DFT results

Task: estimate the r²SCAN result for the 193Ir Mössbauer spectrum of Ti3Ir2Pt (space group P4/mmm).
Answer: chemical isomer shift of Ir relative to iridium metal 1.41 mm/s

Q: What does r²SCAN give for HfTiCAs (space group P-3m1)?
A: The imaginary part of the interband dielectric function at 0.5 eV is 23, the imaginary part of the interband dielectric function at 0.75 eV is 12, the imaginary part of the interband dielectric function at 1 eV is 13, the imaginary part of the interband dielectric function at 1.25 eV is 15, the imaginary part of the interband dielectric function at 1.5 eV is 16 and the imaginary part of the interband dielectric function at 2 eV is 15.

Task: estimate the HSE result for AgAuSn2Te4 (space group P2/m).
Answer: bandgap calculated with spin–orbit coupling (SOC) 0.00 eV

Q: What does r²SCAN give for tetragonal Y<sub>2</sub>Zn<sub>7</sub>In (space group P-4m2)?
A: The unscreened free-electron (Drude) plasma energy is 5.81 eV, the minimum principal-axis bare plasma energy ħω_p,min is 5.41 eV, the lowest plasmon energy is 12.79 eV, the quasi-static Q<sub>LSPR</sub> (−ε<sub>1</sub>/ε<sub>2</sub>) at 633 nm is 0.20, the α<sub>s</sub> (opaque sample) is 36 % and the light transmittance τ<sub>v</sub> of a 10 nm layer is 34 %.

Task: estimate the r²SCAN result for Ca3C3Se (space group P-6m2).
Answer: r2SCAN-calculated gap in the absence of spin-orbit effects 1.45 eV

Task: estimate the r²SCAN shifted to the HSE06 gap result for BaGeN2 (space group Cmce).
Answer: refractive index for 589 nm light polarised parallel to the a-axis 2.34, refractive index n<sub>b</sub> at 589 nm 2.32 and n (E ∥ c, λ = 589 nm) 2.34

Task: estimate the r²SCAN result for hexagonal Ca<sub>2</sub>CuAuAs<sub>2</sub> (space group P-6m2).
Answer: formation energy from the elements -0.94 eV/atom

Task: estimate the r²SCAN result for monoclinic V<sub>2</sub>W<sub>2</sub>Cr (space group C2/m).
Answer: zz component of the Cr electric-field-gradient tensor in its principal axis system 0.42 ×10²¹ V/m², asymmetry parameter of the electric field gradient at Cr 0.07, magnitude of e²qQ/h at the Cr site 1.52 MHz and highest Cr NQR frequency 0.762 MHz